First-principles data

When tetragonal Ti2ZrN3 (I4/mmm) (-1.5% [110] uniaxial strain) is calculated with GGA-PBEsol, the volume is 10.2 Å³/atom.